Simulation summary

Within DFT-r2SCAN, an O atom (bonded to 2 In and 2 Zn; 3.18 Å from the defect) at an O vacancy holding one H (charge -1; as H on metal; the missing O was bonded to 2 In and 2 Ga; nearest metals In at 1.5 Å, Zn at 1.7 Å, In at 2.3 Å, Ga at 2.8 Å and Ga at 3.7 Å) in In-Ga-Zn oxide (amorphous, 4:2:3 metal atomic ratio) (remark: such values missed their lab check; a learned potential made the glass; metals trap two of the electrons, and in HSE06 such forms are almost never as stable as charge +1) is found to have an electric quadrupole coupling constant C_Q of the O-17 nucleus of 1.15 MHz and an EFG asymmetry parameter η of 0.45.

the first transition state in the aqueous cleavage of the Si-O bond of Si(OH)3-OSi(OH)3 (a cluster model of SiO2) by H2O2 (keeping its O-O bond) (3 further explicit waters, etchant at 1 mol/L, associative path; at this point: Si-O forms and H transfer) was studied in ωB97M-V/SMD//B3LYP-D4, where its Si-O Wiberg bond order (bond to the leaving group) equals 0.66, its q<sub>IAO</sub>(central Si) equals 1.89 e, its q<sub>IAO</sub>(leaving O) equals -1.02 e and its bond order (Wiberg) of the nascent Si–O bond equals 0.32.

Within transition-state theory with Eckart tunneling on ωB97M-V//ωB97X-D3(BJ), the gas-phase reaction MoOF4 + HOSiH2OSiH2OH → MoO(OSiH2OSiH2OH)F3 + HF (path: proton relay through the neighboring OH; second reactant: a molecular model of a pair of neighbouring silanols; surface modeled: silica) (remark: not checked against measurements; the direct proton transfer may be lower; overstated, as the saddle lies below the reactants) is found to have a log₁₀[k<sub>∞</sub>(100 °C)/(cm³ molec⁻¹ s⁻¹)] of -16.2, a log₁₀[k<sub>∞</sub>(200 °C)/(cm³ molec⁻¹ s⁻¹)] of -16.3, a log₁₀[k<sub>∞</sub>(300 °C)/(cm³ molec⁻¹ s⁻¹)] of -16.3 and a log₁₀[k<sub>∞</sub>(400 °C)/(cm³ molec⁻¹ s⁻¹)] of -16.3.

free-standing monolayer 1T-SnS2 was studied in rev-vdW-DF2 (remark: such values missed their lab check), where its E<sub>V</sub> relative to E<sub>vac</sub> equals -6.95 eV.

the cleavage of the Si–C bond in Si(OH)<sub>3</sub>-CH<sub>2</sub>SiH<sub>3</sub> (model cluster for SiC or SiCO) by aqueous HF<sub>2</sub>⁻ (explicit solvation by 3 further H2O, 1 mol dm⁻³ etchant, by an associative mechanism) was studied in ωB97M-V/SMD//B3LYP-D4 (remark: this method missed its lab check), where its activation free energy at 25 °C (largest rise from the reactants or any earlier minimum) equals 142.9 kJ mol⁻¹, its log10 k (Eyring, per bond, k in s⁻¹, 25 °C, 1 M etchant) equals -12.2 and its log_10 of the second-order transition-state theory rate constant per bond in M⁻¹ s⁻¹ (25 °C, dilute limit) equals -12.2.

Within rev-vdW-DF2//r2SCAN+rVV10, dichlorobis(cyclopentadienyl)hafnium adsorbed on non-crystalline Al<sub>2</sub>O<sub>3</sub> with 7.2 surface OH groups per square nanometer (simulation cell cross-section 1.11 nm²) (remark: not checked against measurements; one patch of a glass that a learned potential made; the slab has a lower form) is found to have a molecular E<sub>ads</sub>, negative for exothermic adsorption of -1.19 eV.

An N atom (bonded to H and 2 C, and to Si of the surface; donating an H bond to N) of intact adsorbed HNMe2 on pristine (0001) facet of β-phase Si<sub>3</sub>N<sub>4</sub> (at a coverage of 0.67/nm²) was studied in r2SCAN ΔSCF on r2SCAN+rVV10 geometries (remark: not checked against measurements; the surface is metastable, as it has a lower form), where its core-level N 1s binding-energy shift (relative to N bonded to H and 2 C in gaseous HNMe2) equals 1.40 eV, its initial-state part of the N 1s shift (relative to N bonded to H and 2 C in gaseous HNMe2) equals 3.30 eV and its final-state (screening) part of the N 1s shift (relative to N bonded to H and 2 C in gaseous HNMe2) equals -1.90 eV.

The ligand transfer F* + GaCl3 → Cl* + GaFCl2, which hands Cl to a top Hf atom (originally bonded to 5 F and 3 O) on F-terminated m-HfO<sub>2</sub>(-111) (18.3 F nm⁻²) (1.31 nm^2 surface supercell) was studied in ωB97M-V//r2SCAN+rVV10 (remark: not checked against measurements; the starting site has a lower form; the surface is metastable, as it has a lower form), where its E<sub>ads</sub> before reaction (negative = bound) equals -1.04 eV.